Simulation summary

r2SCAN + SOC predicts that NbPtGe in Pnma, #62 (r2SCAN cell and atomic positions, with c > a > b) has a mean Fermi velocity of 2.78 ×10⁵ m/s.

r2SCAN on r2SCAN+rVV10 geometries predicts that an F atom (bonded to Mo, and to Ti of the surface; one of 4 alike) of intact adsorbed MoF6 on bare TiN(100) (coverage 0.86 per nm²) has a Bader charge of F (ground state) of -0.68 e, a Bader charge of F (with the core hole, counting its charge) of -0.02 e, an adsorbate's gain of Bader electrons with the core hole (which overstates the charge transfer) of 0.60 and a range of the initial-state F 1s shifts over the like atoms (highest less lowest) of 0.10 eV.

DD-PBE0 on HSE06 geometries gives the vacancy–Fe complex (V(N)–Fe(Ga)) in wurtzite GaN in P63mc, #186 (charge +3, spin 5/2, about C3v symmetry, nucleus: Ga with 4 N at 1.93 to 2.08 Å, 4.41 Å from the atom with the most spin) a quadrupole coupling eQVzz/h of ⁶⁹Ga of 30.7 MHz and a net spin on the atom (in its Voronoi cell) of 0.019 electrons.

PBEsol ΔSCF on r2SCAN+rVV10 geometries gives a C atom (in C2H5; bonded to 2 H and C, and to 3 W of the surface) of reacted GaEt3 (split into C4H10Ga (on W) and C2H5 (on W)) on bare W(110) (coverage 0.88 per nm²) (remark: not checked against measurements; other products may be lower) a core-level C 1s binding-energy shift (relative to C bonded to 2 H, C and Ga in gaseous GaEt3, after adding the adsorbate-free surface's work function) of 0.42 eV.

HSE06 (relaxed in HSE06) + transition-state theory with r2SCAN prefactors gives V_O defect in amorphous In-Zn oxide, In/Zn = 1/3 (S3 (153-atom structural model)) (remark: a learned potential made the glass; not checked against measurements; the highest saddle's energy is only estimated) a log10 of the defect's diffusivity in cm²/s (charge +2, at 100 °C) of -23.6, a log10 of the defect's diffusivity in cm²/s (charge +2, at 200 °C) of -18.9, a log10 of the defect's diffusivity in cm²/s (charge +2, at 300 °C) of -15.8 and a log10 of the defect's diffusivity in cm²/s (charge +2, at 400 °C) of -13.6.

HSE06 on r2SCAN geometries predicts that a Zn atom (bonded to 4 O; to 5 O without the defect; 3.99 Å from the defect) at an O vacancy (charge 0; the missing O was bonded to 2 In and 1 Ga; nearest metals Ga at 1.6 Å, In at 1.7 Å, In at 2.2 Å, Zn at 2.7 Å and Ga at 2.7 Å) in amorphous In-Ga-Zn oxide (In:Ga:Zn = 1:3:2) (remark: such values missed their lab check; a learned potential made the glass) has a quadrupole coupling C_Q of ⁶⁷Zn of -24.5 MHz.

harmonic transition-state theory on r2SCAN+rVV10//rev-vdW-DF2 predicts that the reaction Ta(NH3)Cp(CO)2* → TaCp(CO)2* + NH3* on N-terminated ε-TaN(10-11) (remark: the same calculation in rev-vdW-DF2 missed its lab check on barriers; a bond is so stretched that an adsorbate may be little more than its pieces; a pose with a barely broken bond is lower; the barrier may be far too high, as the path may not begin at the reactant's lowest pose; only an estimate, as no saddle converged) has a log10 of the forward rate constant in s⁻¹ (200 °C) of 10.6, a log10 of the forward rate constant in s⁻¹ (300 °C) of 11.1 and a log10 of the forward rate constant in s⁻¹ (400 °C) of 11.5.

HSE06 on r2SCAN geometries gives a Ga atom (bonded to 6 O; 3.47 Å from the defect) at an O vacancy holding one H (charge -1; as H on metal; the missing O was bonded to 3 Ga; nearest metals Ga at 1.3 Å, Ga at 1.6 Å, Ga at 2.6 Å, Ga at 3.5 Å and Ga at 3.5 Å) in amorphous Ga2O3 (remark: such values missed their lab check; a learned potential made the glass; metals trap two of the electrons, and in HSE06 such forms are almost never as stable as charge +1) a quadrupole coupling C_Q of ⁷¹Ga of -7.8 MHz.

rev-vdW-DF2//r2SCAN+rVV10 predicts that Mo(NMe2)4 adsorbed on amorphous SiO2 with 4.1 F per nm² (coverage 0.69 per nm², intact) (remark: not checked against measurements; one small patch, and a learned potential made the glass; the surface is metastable, as it has a lower form; at best metastable, as a reacted form is lower in r2SCAN+rVV10) has an adsorption energy (negative if bound) of -0.61 eV.

PBEsol on rescaled r2SCAN geometries predicts that an excess fluorine atom in a-Ru50Ta50 (one cell, most stable site, distances to neighboring Ta atoms 2.12, 2.17, 2.21 and 2.23 Å, without ZPE correction) (remark: not checked against measurements; a learned potential made the glass) has a solution energy at the most stable site (per atom, from F2 gas) of -1.72 eV.

r2SCAN with HSE06 band edges predicts that Ta on the Hf site in HfSiO4 in I41/amd, #141 (best-case growth conditions for incorporation, μ_Ta = -0.56 eV and μ_Hf = -3.44 eV with the elemental standard states as zero) (remark: not checked against measurements) has a formation energy with Fermi level at valence band top (charge +1) of -3.79 eV, a formation energy with Fermi level at valence band top (charge 0) of 1.03 eV, a formation energy with Fermi level at valence band top (charge -1) of 7.35 eV and a formation energy with Fermi level in mid gap of -0.16 eV.

transition-state theory on r2SCAN+rVV10 gives the reaction Cl* + H* → HCl(g) (recombinative desorption) at neighbouring atoms of two dimers in one row (Si-Cl and Si-H) on otherwise H-covered Si(001)-2×1, with one P atom just under the site (2.36 nm² cell) (remark: this method missed its lab check on barriers; the products lie above the transition state) a log10 of the rate constant of crossing the barrier in s⁻¹ (400 °C) of -1.5, a log10 of the rate constant of crossing the barrier in s⁻¹ (600 °C) of 1.9, a log10 of the rate constant of crossing the barrier in s⁻¹ (800 °C) of 4.1 and a log10 of the rate constant of crossing the barrier in s⁻¹ (1000 °C) of 5.6.